First-principles data

With r²SCAN, we obtain for a neutral V_Y center (next to 3 Ga, 12 Ni and 1 Y) in Y₃Ni₈Ga (No. 8) (periodic cell with 36 atoms) a mean outward relaxation of the nearest neighbours around the defect of -0.199 angstrom and a maximum change in position of a host atom of 0.888 angstrom.
With HSE06, we obtain for the Ti₃Zn₂Ga (110) surface (No. 123) (5.9 Å slab) (remark: doubtful: it includes the strain energy of another functional's geometry) an E_surf of 1.8 J/m2.
Calculations on a (10-10) film of Rh2In2Sn (about 8 Å thick (on the ordered crystal's own axes)) with PBEsol+DMFT yield a theoretical E_g of 0.0 eV.
With r2SCAN+SOC, we obtain for CoNb₃S₆ (No. 182) (remark: doubtful: a missing or small moment may come from starting with too little spin, or none) a density of electronic states g(E) within roughly 0.4 eV on either side of the Fermi level of 0.418 states/eV per atom.
With r²SCAN, we obtain for a Sc_Ca center in CaAl₄ (No. 139) (site fraction 1/9) a unit-cell edge length a of 4.308 angstrom, a lattice parameter c of 11.19 angstrom, a doped-site bond distance d_avg, averaged over the 16 nearest neighbours of 3.389 angstrom and a lattice volume change on a per-atom basis of -1.205 %.
With HSE06+D3(BJ), we obtain for a Cl_Se center (site 4 of 8) in ordered Hf₀.₅Zr₀.₂₅Ti₀.₂₅Se₂ (No. 1) (site fraction 1/16) a theoretical largest E_g near the Fermi energy of 0.277 eV and a theoretical E_LUMO − E_HOMO of 0.000 eV.
With LDA, we obtain for Ni₃AgSn₂Bi (No. 8) a density of electronic states g(E) within roughly 0.2 eV on either side of the Fermi level of 0.558 states/eV per atom.
Calculations on ordered Hf₂.₅Zr₀.₅Fe₄In (No. 12) with PBEsol yield an atomic volume of 15 Å^3/atom.
With r2SCAN+rVV10, we obtain for a neutral In interstitial in In4Se3S (Pm) (32-atom cell, from the pure elements) (remark: doubtful: it includes the strain energy of another functional's geometry) a defect formation enthalpy ΔH_f of 1.8 eV.
Calculations on the orthorhombic TlO₄Cl (001) surface (7.5 Å slab) with PBEsol yield an E_vac − E_VBM of 7.4 eV.
With HSE06, we obtain for the Ag₃AsS₄ (100) surface (No. 31) (3.9 Å slab) a theoretical minimum direct band gap of 2.718 eV.
Calculations on the (100) surface of YWN3 (Ama2) (5.6 Å film) with HSE06 yield a theoretical E_g of 2.7 eV.
Calculations on the CoNiCu₃ (110) surface (No. 107) (5.3 Å slab) with HSE06 yield a theoretical E_g of 0.0 eV.
With TM, we obtain for the Mg₅Sc₄ (101) surface (No. 139) (8.4 Å slab) a density of electronic states g(E) within roughly 0.2 eV on either side of the Fermi level of 1.560 states/eV per atom.
With TM, we obtain for CaLa₃Se₄ (No. 65) a density of electronic states g(E) within roughly 0.4 eV on either side of the Fermi level of 0.512 states/eV per atom.
With LDA, we obtain for Mn₃Pt₁₂Ga (No. 123) (remark: doubtful: it includes the strain energy of another functional's geometry) a formation energy from the elements of -0.3 eV/atom.
Calculations on a slab cut parallel to the (110) plane of TiVO₄ (film thickness ca. 14 Å, Miller indices {112} in the underlying tetragonal lattice, Se substitution at the outermost O positions) with r²SCAN (remark: doubtful: the cell isn't fully relaxed) yield a maximum local spin moment of 1.231 μ_B.
With r²SCAN, we obtain for the ordered Cd₀.₅Hg₀.₅Te (110) surface (No. 122) (6.9 Å slab) an electron affinity χ of 3.9 eV.
With r²SCAN, we obtain for BaSrCaRuO₆ (No. 216) (remark: not the ground state) a compression modulus of 125 GPa.
Calculations on a neutral Si vacancy (site 4 of 7) in Sn2Ge3Si7 (Pm) (24-atom cell, from the pure elements) with r²SCAN yield a defect formation enthalpy ΔH_f of 2.5 eV.
Calculations on the LaSnSe (100) surface (No. 139) (8.4 Å slab) with r²SCAN yield an E_surf of 0.8 J/m2.
Calculations on the ordered CdS₀.₄Se₀.₆ (100) surface (No. 119) (6.3 Å slab) with PBEsol yield an E_surf of 0.4 J/m2.
With r²SCAN, we obtain for a neutral Hᵢ center in Zr₅S₂ (No. 2) (in the sulfur-rich limit, using a cell of 28 atoms) a defect formation enthalpy ΔH_f of -0.6 eV.
Calculations on ordered BeSn₀.₅Ge₀.₅P₂ (No. 82) with LDA (remark: doubtful: it includes the strain energy of another functional's geometry) yield a formation energy from the elements of -0.2 eV/atom.
Calculations on the Ca₂N₂S (010) surface (No. 15) (3.9 Å slab) with r²SCAN yield an E_vac − E_VBM of 3.0 eV.
With HISS, we obtain for an In_W center in a sheet of ordered W₀.₅Mo₀.₅S₁.₅Se₀.₅ (site fraction 1/6) (remark: doubtful) a theoretical largest E_g near the Fermi energy of 1.089 eV.
Calculations on the CuAl₅ (101) surface (No. 123) (10.9 Å slab) with PBEsol yield a theoretical E_g of 0.0 eV.
With LDA, we obtain for GeO (No. 29) a theoretical largest E_g near the Fermi energy of 1.798 eV and a theoretical E_LUMO − E_HOMO of 1.798 eV.
With HSE06, we obtain for a neutral Rh_Mn center in Hf₂MnRh (No. 123) (periodic cell with 32 atoms) a density of electronic states g(E) within roughly 0.4 eV on either side of the Fermi level of 0.290 states/eV per atom.
Calculations on the Sc₅Bi (010) surface (No. 65) (20.9 Å slab) with r²SCAN yield an E_surf of 1.5 J/m2.
With r²SCAN, we obtain for ordered Cd₁.₅Hg₂.₅BeSTe₄ (No. 6) a formation energy from the elements of -0.3 eV/atom.
With rev-vdW-DF2, we obtain for an isolated sheet of Na₂HfI₆ (No. 148) (1L nanosheet) a cleavage energy E_cl of 0.2 J/m2.